| Formula | Symmetry | Case | Theory | Specific surface energy [J/m²] |
|---|---|---|---|---|
| Fe3Ga4 | C2/m | (110) surface, ending in half a plane of Fe over half a plane of Fe and Ga | r2SCAN | 1.5 |